First-principles data

formula; space group; case; theory; remark; E_vac − E_VBM [eV]
andalusite-type Al2GeO5; -; (110) face; DFT-r2SCAN; -; 7.88
BaTeO3 (barium tellurite); P21/m, monoclinic; (001) face; DFT-r2SCAN; -; 5.34
barium samarium telluride (BaSm2Te4); Pnma, orthorhombic; (100) face; DFT-r2SCAN; 4f levels left out; 4.65
Ba2BiSbO6; R-3, rhombohedral; (10-14) face; DFT-r2SCAN; -; 5.48
ZnS2O6F2; P-3, trigonal; (0001) face; r2SCAN+rVV10; -; 8.30
NiV2O6; P-1; (010) surface; r2SCAN+U; -; 7.80
ReO2F3 (rhenium dioxytrifluoride); Cmce, orthorhombic; (001) face; r2SCAN+rVV10; -; 9.33
Y3BiO7; Cmcm; (011) surface; DFT-r2SCAN; -; 6.09
Sr3In2(PO4)4; P21/c; (010) surface; DFT-r2SCAN; -; 6.59
LiAlSe2 (lithium aluminum diselenide); I-42d, tetragonal; (110) face; DFT-r2SCAN; -; 6.37
zinc beryllium telluride (Zn3BeTe4); I-42m, tetragonal; (102) face; r2SCAN+rVV10; -; 5.45
magnesium cadmium selenide (MgCd4Se5); I-4, tetragonal; (210) face; r2SCAN+rVV10; -; 6.08
Ba2MgAsP; C2/m, monoclinic; (001) face; DFT-r2SCAN; -; 2.81
BaSiF6 (barium silicofluoride); R-3m, rhombohedral; (11-20) face; DFT-r2SCAN; -; 9.11
praseodymium gallium oxide (Pr3GaO6); Cmc21, orthorhombic; (110) face; r2SCAN+rVV10; 4f levels left out; 5.08
RhPS; P213, cubic; (100) face; DFT-r2SCAN; -; 5.24
Y12Bi3SbO28; C2/m; (101) surface; DFT-r2SCAN; -; 6.13
ErVO4; I41/a; (001) surface; DFT-r2SCAN; 4f levels left out; 7.67
calcium ruthenium oxide (CaRu2O6); P-31m, trigonal; (0001) face; DFT-r2SCAN; -; 6.42
bismuth magnesium oxide (BiMg2O4); P2221, orthorhombic; (110) face; DFT-r2SCAN; -; 5.04
K2Sb4S7; C2/c, monoclinic; (110) face; r2SCAN+rVV10; -; 5.28
HfGeSe3; Pnma, orthorhombic; (001) face; r2SCAN+rVV10; -; 5.43
GaAl7O12; R-3; (0001) surface; DFT-r2SCAN; -; 6.69
Hf2TiO6; Pbcn; (311) surface; DFT-r2SCAN; -; 7.04